* ordered W0.25Mo0.75 [Fm-3m], Re atom occupying a Mo lattice site (next to 8 Mo), 1 out of 24: SCAN+rVV10 calculated HOMO-LUMO gap 0.000 eV
* (100) Ba2 Bi2 Sn1 surface [Cmc2_1], 7.0 Å thick film: HSE06 average nearest-neighbor distance 3.180 Å, film thickness (nucleus to nucleus) 5.738 Å, smallest interatomic separation 2.938 Å
* Cu2GaBSe3S [Pm]: PET-MAD-S 1.6 (machine-learned potential) bulk elastic modulus 76 GPa
* Zr2Ta3C5 [I4/mmm], (110) surface, 9.1 Å film: r2SCAN average nearest-neighbor distance 2.173 Å, film thickness (nucleus to nucleus) 7.043 Å, smallest interatomic separation 2.027 Å
* FeBi2SnO6 [P21/c], (010) surface, 9.0 Å film: SevenNet-0 (machine-learned potential) specific surface energy 0.59 J/m^2
* Sr4Cu3AgZn2 [Cm]: PBEsol bulk elastic modulus 38 GPa
* ordered Cd0.2Hg0.2Zn0.6S [Pm]: HSE06 (remark: doubtful: it includes the strain energy of another functional's geometry) alloy formation enthalpy from the R3m parent compounds Hg2Zn3S5 and Cd2Zn3S5 -0.467 meV/atom
* V10Mn [C2/m], (100) surface, 13.7 Å film: HSE06 calculated energy gap 0.00 eV
* Mo2As2P [Cm]: PET-OMat-S (machine-learned potential) bulk elastic modulus 106 GPa
* Ge6 Nb2 W1 [C222]: WC density of states within about 0.4 eV of the Fermi energy 0.357 states/eV per atom
* americium oxychloride (AmOCl) [P4/nmm], (100) facet, 3.9 Å thick film: HSE06 (remark: doubtful) conduction band minimum below the vacuum level 3.62 eV
* Pb7 S6 Se2 Sn1 [P-1], Bi atom occupying a Pb lattice site (next to 5 S and 1 Se), 1 out of 14: r2SCAN ΔE_sub 1.20 eV
* (100) Ag2 Ge1 Mg1 O4 surface [I-4], 12.5 Å thick film: r2SCAN specific surface energy 1.00 J/m^2
* (100) Al2 Sc1 Si1 surface [I-4m2], 9.7 Å thick film: optB88-vdW (remark: doubtful: it includes the strain energy of another functional's geometry) specific surface energy 1.26 J/m^2
* (100) alpha-vanadium pentoxide surface, 7.1 Å thick film: HSEsol VBM depth below vacuum 8.82 eV
* alumina (Al2O3) [Pbcn], Cd atom occupying an Al lattice site, 1 out of 16: HSE06 calculated maximum bandgap in the neighbourhood of the Fermi energy 5.529 eV, calculated HOMO-LUMO gap 0.738 eV, total spin magnetic moment of the cell 1 Bohr magnetons, highest spin magnetic moment among all atomic sites 0.246 Bohr magnetons; vs experimental value: undoped Al2O3 (phase not stated): band gap 9.1 eV (single crystal, from linear temperature dependence to 0 K, VUV reflectance)
* (10-10) Au2 Cu1 Ni3 Sn6 surface [P-31m], 12.2 Å thick film: N12 (remark: doubtful: it includes the strain energy of another functional's geometry) specific surface energy 0.97 J/m^2
* TaMo5 [P-3m1], (10-10) surface, 3.9 Å film: r2SCAN+D3(BJ)-ATM+SOC E_vac − E_F 4.13 eV
* (10-10) Bi1 Mg5 surface [R32], 9.6 Å thick film: PBEsol E_vac − E_F 3.53 eV
* B4 C1 O4, (110) surface slab, ~12 Å thick, indexed on the ordered crystal's axes: HISS calculated energy gap 6.57 eV
* In2Al3P2As3 [C2], neutral P interstitial, 30-atom cell, from the pure elements: MACE-MPA-0+D3(BJ) (machine-learned potential) E_form 2.22 eV
* Ag2NiGaF8 [Cmmm], Cd substituting for Ag, 1 in 4: HISS density of states within about 0.4 eV of the Fermi energy 0.000 states/eV per atom, total spin magnetic moment of the cell 3 Bohr magnetons, highest spin magnetic moment among all atomic sites 1.809 Bohr magnetons
* Bi2 Ge3 O9 [P6_3/m]: PBEsol ΔE_f -1.57 eV atom⁻¹
* Lu2O2Se [P63/mmc]: PBEsol C13 78.27 GPa, C33 227.1 GPa, C44 78.68 GPa, Poisson's ratio ν_H in the Hill approximation 0.273, polycrystalline longitudinal elastic wave velocity v_l 4.768 km s⁻¹, polycrystalline shear wave velocity 2.664 km s⁻¹